Calculated properties

r²SCAN + spin-orbit coupling gives mobile holes (h⁺) in La2HfN2S2 (I4/mmm, tetragonal) (remark: The undoped crystal's own electrons and holes change the coefficient by 10 μV/K or more up to 10¹⁸ per cm³ at 900 K, and the second set's often at heavier doping and lower temperature too. Those values hang on the gap, and on giving electrons and holes the same relaxation time. r2SCAN usually makes a gap too narrow. HSE06 gives these bands a gap of 1.62 eV) an absolute Seebeck coefficient S(T = 900 K) at doping level N = 1e+18 cm⁻³ of 562 uV/K, an absolute Seebeck coefficient S(T = 900 K) at doping level N = 1e+19 cm⁻³ of 387 uV/K, an absolute Seebeck coefficient S(T = 900 K) at doping level N = 1e+20 cm⁻³ of 199 uV/K and an absolute Seebeck coefficient S(T = 900 K) at doping level N = 1e+21 cm⁻³ of 79 uV/K.
r2SCAN predicts that the copper silicide Cu3Si (Cmmm, orthorhombic) has a phonon cutoff energy of 39 meV.
HSE06 + spin-orbit coupling gives electron transport in magnesium zinc telluride MgZnTe2 (P3m1, trigonal) an absolute Seebeck coefficient S(T = 600 K) at doping level N = 1e+18 cm⁻³ of -344 uV/K, an absolute Seebeck coefficient S(T = 600 K) at doping level N = 1e+19 cm⁻³ of -162 uV/K and an absolute Seebeck coefficient S(T = 600 K) at doping level N = 1e+20 cm⁻³ of -56 uV/K.
r²SCAN+U gives BiCrGeO6 (P42nm, tetragonal) (at 600 K) a κL,a of 6.8 W/m-K, a lattice thermal conductivity along the b axis of 6.8 W/m-K and a lattice thermal conductivity along the c axis of 7.8 W/m-K.